Computed values

Q: What does LDA on r2SCAN geometries give for slip by 1/3[-12-10] on (10-10) in beryllium monoxide in P6₃mc, No. 186 (interplanar spacing 1.55 Å at the slip plane) (remark: not checked against measurements)?
A: The γ_usf, relaxed parallel as well as perpendicular to the slip plane is 2642 mJ/m².